Simulation summary

bare Si(100) p(2x2) slab with tilted dimers, one impact of a neutral 25 eV Ne atom, normal impact on a slab at 0 K, aimed 0.1 Å away from the topmost Si, with a top Si atom 0.10 Å off the incident axis and another Si, 1.4 Å deep, 1.82 Å off it by r2SCAN molecular dynamics (remark: the slab is thin for this impact; one trajectory, not a mean) => greatest depth of the Ne (below the host's highest atom, negative above it) -0.86 Å